{"compound": "half-Heusler HfNiSn", "system": "uniaxial strain ∥ [111]: -4.5%", "method": "r2SCAN", "lowest optical phonon frequency at Γ (imaginary shown as negative) [1/cm]": 176.5}
{"compound": "WMoSTe3", "space_group": "P3m1", "system": "sheared by +3.6% between the [11-20] and [0001] axes", "method": "rVV10", "lowest optical phonon frequency at Γ (imaginary shown as negative) [1/cm]": 19.64}
{"compound": "LaZn3C2", "space_group": "P6/mmm", "method": "WC", "lowest optical phonon frequency at Γ (imaginary shown as negative) [1/cm]": -311.1}
{"compound": "Mg2Bi", "space_group": "Fm-3m", "method": "PW91", "lowest optical phonon frequency at Γ (imaginary shown as negative) [1/cm]": 139.7}
{"compound": "In2GaAs2Sb", "space_group": "Imm2", "method": "PBEsol", "lowest optical phonon frequency at Γ (imaginary shown as negative) [1/cm]": 50.39}
{"compound": "Mg2SSe", "space_group": "P3m1", "method": "PBE", "lowest optical phonon frequency at Γ (imaginary shown as negative) [1/cm]": 73.31, "average high-frequency dielectric constant": 4.338}
{"compound": "Ta5CrC6", "space_group": "C2/m", "method": "PET-OMat-S (machine-learned potential)", "lowest optical phonon frequency at Γ (imaginary shown as negative) [1/cm]": -84.02}
{"compound": "TiO2", "space_group": "Pa-3", "system": "using the SnO2 cell parameters", "method": "PBE", "lowest optical phonon frequency at Γ (imaginary shown as negative) [1/cm]": -380.4}
{"compound": "NiSi2", "space_group": "Fm-3m", "method": "RPBE", "lowest optical phonon frequency at Γ (imaginary shown as negative) [1/cm]": 301.4}
{"compound": "Mg2CuO2Cl2", "space_group": "I4/mmm", "method": "LDA", "remark": "doubtful: it relaxed to a cell whose proportions differ from the given one's by over 8%", "lowest optical phonon frequency at Γ (imaginary shown as negative) [1/cm]": -78.20}
{"compound": "ordered Sc0.25Al0.75N", "space_group": "Pm-3m", "system": "under 12 GPa", "method": "PBE", "lowest optical phonon frequency at Γ (imaginary shown as negative) [1/cm]": 263.2, "average high-frequency dielectric constant": 6.469, "static refractive index n(0) averaged over directions": 2.543, "Δn (ne − no)": 0.000}
{"compound": "In2SeS", "space_group": "R3m", "system": "+0.75% uniaxial strain along [0001]", "method": "PET-OMat-S+D3(BJ) (machine-learned potential)", "lowest optical phonon frequency at Γ (imaginary shown as negative) [1/cm]": 44.75}
{"compound": "TiSiO4", "space_group": "F-43m", "method": "PBEsol", "lowest optical phonon frequency at Γ (imaginary shown as negative) [1/cm]": 18.79, "average high-frequency dielectric constant": 2.597, "static refractive index n(0) averaged over directions": 1.612, "Δn (ne − no)": 0.000}
{"compound": "Sb2Te3", "space_group": "R-3m", "system": "-3% biaxial strain in the (0001) plane", "method": "PET-MAD-S 1.6+D3(BJ) (machine-learned potential)", "lowest optical phonon frequency at Γ (imaginary shown as negative) [1/cm]": 52.41}
{"compound": "Pb7Sn", "space_group": "P3m1", "method": "PBEsol", "lowest optical phonon frequency at Γ (imaginary shown as negative) [1/cm]": 10.38}
{"compound": "TaNb5AsP5", "space_group": "Cm", "method": "PET-MAD-S 1.6 (machine-learned potential)", "lowest optical phonon frequency at Γ (imaginary shown as negative) [1/cm]": 107.0}